{"compound": "C₁₂H₁₃N₃O", "space_group": "P1̄", "method": "r2SCAN+rVV10", "number of electrons in occupied 2p states per C atom": 2.7, "occupied C 2p band center relative to the valence band maximum [eV]": -5.21, "number of electrons in occupied 1s states per H atom": 0.7, "occupied H 1s band center relative to the valence band maximum [eV]": -5.52, "number of electrons in occupied 2p states per O atom": 4.6, "occupied O 2p band center relative to the valence band maximum [eV]": -3.99}
{"compound": "Na10Be4Si4O17", "space_group": "P-43m", "method": "r2SCAN meta-GGA", "shear modulus [GPa]": 39.3, "modulus of elasticity in tension [GPa]": 101, "Poisson coefficient": 0.28, "crystal density [g/cm^3]": 2.83, "hydrostatic bulk modulus [GPa]": 75.9, "universal elastic anisotropy (AU)": 0.06}
{"compound": "La₃Ga₃Al₈", "space_group": "Immm", "method": "r2SCAN meta-GGA", "N(EF) [per eV per atom]": 0.29}
{"compound": "Sc₂GeTe", "space_group": "R3m", "method": "r2SCAN meta-GGA", "interband contribution to ε2 at 0.5 eV": 0.09, "interband contribution to ε2 at 0.75 eV": 9.8, "interband contribution to ε2 at 1 eV": 16, "interband contribution to ε2 at 1.25 eV": 17, "interband contribution to ε2 at 1.5 eV": 18, "interband contribution to ε2 at 2 eV": 11}